Compound	Space group	Case	Method	Result
Mo2Ru3Si3Ge2	P2/m	neutral Si vacancy (next to 2 Ge, 2 Mo, 6 Ru and 4 Si), 30-atom cell	hybrid DFT (HSE06)	density of states within about 0.4 eV of the Fermi energy 0.384 states/eV per atom
BiMgCs	P4/nmm, tetragonal	(100) surface, 12.5 Å film	DFT (r2SCAN)	electron affinity 2.4 eV
Sn<sub>2</sub>Cu<sub>3</sub>PdCo<sub>2</sub>	Fmmm, orthorhombic	-	PET-OMat-S (machine-learned potential)	B<sub>0</sub> 126 GPa
AuCuNi<sub>2</sub>Te<sub>8</sub>	C2/m, monoclinic	-	MACE-MPA-0 (machine-learned potential)	polycrystalline shear modulus in the Voigt-Reuss-Hill approximation 20.09 GPa; isotropic Young's modulus in the Voigt–Reuss–Hill (VRH) scheme 46.28 GPa; highest Γ-point phonon frequency of the simulation cell 183.0 1/cm; NiAuTe<sub>4</sub>–NiCuTe<sub>4</sub> mixing energy (P2/m endmembers as reference) 3.023 meV per atom; ν<sub>H</sub> 0.152; longitudinal wave velocity of the polycrystalline aggregate 2.517 km s⁻¹
CuRu	-	thin (11-20)-oriented layer, about 8 Å thick, with Ir for the outermost Ru	DFT-LDA	work function 4.7 eV
Ti4In2C	I41/amd	-	PET-OMat-S (machine-learned potential)	polycrystalline shear modulus in the Voigt-Reuss-Hill approximation 59.82 GPa; isotropic Young's modulus in the Voigt–Reuss–Hill (VRH) scheme 153.0 GPa; elastic stiffness c11 209.3 GPa; elastic stiffness c12 85.28 GPa; elastic stiffness c13 76.19 GPa; elastic stiffness c33 155.8 GPa
Ba2Ag3Se2S2	I4/mmm	(100) surface, 4.8 Å film	DFT (PBEsol)	average nearest-neighbor distance ⟨d<sub>NN</sub>⟩ 2.673 Å; z<sub>max</sub> − z<sub>min</sub> of the slab's atomic positions 7.275 Å; minimum interatomic distance 2.414 Å
Sc<sub>8</sub>As<sub>3</sub>PSb<sub>4</sub>	I4/mmm, tetragonal	-	DFT (PBEsol)	longitudinal wave velocity of the polycrystalline aggregate 5.229 km s⁻¹; polycrystalline transverse sound velocity 2.959 km s⁻¹; Debye temperature Θ<sub>D</sub> from the average sound velocity 349.7 K